Computed values

4H polytype of SiC containing 10^19.25 Al dopant atoms/cm³ after growth at 1900 °C with anion share 0.8
functional: HSE06 defect energies with PBEsol corrections in mass action
base-10 logarithm of the hole concentration per cm³: 18.06
base-10 logarithm of the compensating charge per cubic centimeter: 15.16
common logarithm of the solubility per cubic centimeter: 19.91
chemical potential excess over saturation: -0.526 eV

ZnTe with 11% ZnSe, doped with 10^17.3 cm⁻³ Li, grown at 1000 °C with anion share 0.8
functional: HSE (33% exact exchange) with PBEsol spin-orbit shift
E_A − E_V: 0.0488 eV

GeAs in I4mm, (110) slab
functional: r2SCAN+rVV10
surface energy γ: 0.63 J/m^2

Cs2Mg2(SO4)3 in P213
functional: DFT-HSE06
theoretical electronic band gap: 7.95 eV

KVO₃·H₂O in Pna2₁, compare: mixture
functional: PBEsol against the same mixture
E(compound) − E(competing-phase mixture) in PBEsol: 22 meV/atom

carbon-doped hBN (C replacing B at (0,0), (1,-1), (1,1) and N at (0,-1), (0,0), (1,1)) subjected to (+1, 0)% strain
functional: ΔSCF with r2SCAN (spin-purified singlet)
0–0 transition energy: 1.819 eV

F–Si–O–Si–CN dimer configuration
functional: VASP (PBE, half hole)
N 1s core-level shift: -1.04 eV
Si(2p) core-electron binding energy shift at the left atom: 1.74 eV
Si 2p chemical shift for the right-hand atom: 1.45 eV

Ta₃N₅ in Cmcm
functional: r2SCAN+rVV10
net magnetic moment μ: 0.00 Bohr magnetons per atom

Pb₂AuCuGd₂ in P3m1
functional: DFT-r2SCAN
largest site-resolved magnetic moment: 7.13 μ_B
saturation magnetization: 0.00 T
abs((N_↑ − N_↓)/(N_↑ + N_↓)) at E_F: 0.0 %
energetic preference for ferromagnetism over the lowest-lying alternative ordering: -18 meV per magnetic atom

MoIr3 in P63/mmc
functional: DFT-r2SCAN
net magnetic moment μ: 0.00 Bohr magnetons per atom

SnZrBa₂O₆ in Fm3̄m
functional: DFT-r2SCAN
crystal density: 6.66 g/cm³
energy relative to competing phases: -11 meV/atom
E_coh: 6.04 eV per atom

Rh₂CuTlSe₄ in R3m
functional: DFT-HSE06
theoretical direct gap E_g^dir: 1.16 eV